First-principles data

SCAN gives Ruddlesden-Popper TiSr2O4 [I4/mmm] (+4.5% shear, axes [110] and [001]) (remark: doubtful) a reciprocal of the direction-averaged inverse hole effective mass of 1.525 m_e.

r2SCAN+D3(BJ) predicts that C14H12F12I2N2 [P-1] (remark: doubtful) has a reciprocal of the direction-averaged inverse hole effective mass of 6.200 m_e.

DFT-LDA predicts that triclinic C34H44 [P-1] (P = 1.5 GPa) has a reciprocal of the direction-averaged inverse hole effective mass of 5.123 m_e.

mTASK predicts that Ge3H12AlN [R3m] has a reciprocal of the direction-averaged inverse hole effective mass of 2.393 m_e.